Simulation summary

reduced-density amorphous InGaZnO₄ (ρ = 5.24 g cm⁻³), O atom (neighbours Zn at 1.93 Å (which has 3 O), In at 2.11 Å (5 O), In at 2.14 Å (5 O); 3.42 Å from the defect) at an O vacancy (charge +2; the missing O was bonded to 2 Ga and 1 Zn; nearest metals Ga at 2.2 Å, Zn at 2.3 Å, Ga at 2.6 Å, Zn at 3.0 Å and Ga at 3.3 Å), spectrum broadened by 1 eV, photon energies calibrated using the experimental ZnO peak / LAK with a full core hole on r2SCAN geometries (remark: such values missed their lab check; a learned potential made the glass; the structure isn't a minimum in HSE06; includes a lasting rearrangement of the glass) / leading-edge position of the O K-edge XAS at σ_abs = 0.25 Mb: 530.69 eV / centroid energy of the O K-edge absorption spectrum between 528 and 548 eV: 538.35 eV / position of the 1st of 4 absorption peaks at the O K edge: 532.1 eV / position of the 2nd of 4 oxygen K-edge absorption peaks: 534.6 eV / position of the 3rd of 4 oxygen K-edge X-ray absorption peaks: 536.6 eV / 4th peak energy in O K-XANES (of 4 peaks): 541.3 eV